## largely disordered Zn3Os on top of a-HfO2, with 4.5 O/nm² at the interface
r²SCAN with HSE06 band edges results
remark: a learned potential made the glass; doubtful
p-type SBH: 3.323 eV

## crystalline Pt on top of a-HfO2, with 4.5 O/nm² at the interface
r²SCAN with HSE06 band edges results
remark: a learned potential made the glass; doubtful
p-type SBH: 1.777 eV

## Hf3Al on amorphous HfSiO4
r²SCAN with HSE06 band edges results
remark: a learned potential made the glass; doubtful
p-type SBH: 4.84 eV

## a-Lu0.8Si0.2O0.97N0.42 on top of GaN
r²SCAN with hybrid band edges results
remark: a learned potential made the glass
valence band offset (semiconductor relative to the insulator): -0.315 eV

## crystalline Cr3Ir on top of a-HfO2
r²SCAN with HSE06 band edges results
remark: a learned potential made the glass; doubtful
p-type SBH: 3.725 eV

## crystalline VWC2 on top of a-HfO2, with 4.5 O/nm² at the interface
r²SCAN with HSE06 band edges results
remark: a learned potential made the glass; doubtful
p-type SBH: 3.951 eV

## crystalline Zr3WC4 on top of a-HfO2, with 2 O/nm² at the interface
r²SCAN with HSE06 band edges results
remark: a learned potential made the glass; doubtful
p-type SBH: 3.067 eV

## crystalline ReTa on top of a-Al2O3, with 7 O/nm² at the interface
r²SCAN with HSE06 band edges results
remark: a learned potential made the glass; doubtful
p-type SBH: 3.231 eV

## a-Zr0.6Ca0.4O1.6 on top of GaN
r²SCAN with hybrid band edges results
remark: a learned potential made the glass
valence band offset (semiconductor relative to the insulator): 1.151 eV

## IrMg on top of a-Al2O3
r²SCAN with HSE06 band edges results
remark: a learned potential made the glass; doubtful
p-type SBH: 4.947 eV

## Ta3Be on top of a-HfO2
r²SCAN with HSE06 band edges results
remark: a learned potential made the glass; doubtful
p-type SBH: 4.123 eV

## AlMg on amorphous ZrO2
r²SCAN with HSE06 band edges results
remark: a learned potential made the glass; doubtful
p-type SBH: 4.33 eV

## a-Nb0.7Si0.3O1.71N0.43 on top of GaN
r²SCAN with hybrid band edges results
remark: a learned potential made the glass
valence band offset (semiconductor relative to the insulator): 0.534 eV

## Ti3Si on top of a-ZrO2
r²SCAN with HSE06 band edges results
remark: a learned potential made the glass; doubtful
p-type SBH: 4.151 eV

## CdTi on top of a-ZrO2
r²SCAN with HSE06 band edges results
remark: a learned potential made the glass; doubtful
p-type SBH: 4.176 eV

## crystalline TaVN2 on amorphous Al2O3 with 2 O/nm² between them
r²SCAN with HSE06 band edges results
remark: a learned potential made the glass; doubtful
p-type SBH: 4.18 eV

## crystalline MgW on amorphous ZrO2
r²SCAN with HSE06 band edges results
remark: a learned potential made the glass; doubtful
p-type SBH: 4.284 eV

## GaLu on top of a-ZrO2
r²SCAN with HSE06 band edges results
remark: a learned potential made the glass; doubtful
p-type SBH: 4.329 eV

## crystalline ScWN2 on top of a-HfO2
r²SCAN with HSE06 band edges results
remark: a learned potential made the glass; doubtful
p-type SBH: 4.291 eV

## amorphous Sc0.7Ti0.3O1.65 on 4H-SiC
r²SCAN with hybrid band edges results
remark: a learned potential made the glass
valence band offset (semiconductor relative to the insulator): 2.135 eV

## amorphous Ba0.7Zr0.3O1.3 on GaN
r²SCAN with hybrid band edges results
remark: a learned potential made the glass
valence band offset (semiconductor relative to the insulator): 0.427 eV

## CdCo on top of a-SiO2
r²SCAN with HSE06 band edges results
remark: a learned potential made the glass; doubtful
p-type SBH: 5.399 eV

## a-Al2O3 on top of GaN(0001)
r²SCAN with dielectric-dependent hybrid r²SCAN band edges results
remark: a learned potential made the glass; this method failed its lab check
valence band offset (semiconductor relative to the insulator): 1.86 eV
IPE barrier Φe: 5.50 eV
experimental value: the interface of GaN with Al2O3: valence band offset 1.8 eV (GaN's edge is the higher, plasma-enhanced ALD film, in situ XPS/UPS)

## largely disordered LuZn on amorphous Al2O3 with 2 O/nm² between them
r²SCAN with HSE06 band edges results
remark: a learned potential made the glass; doubtful
p-type SBH: 4.891 eV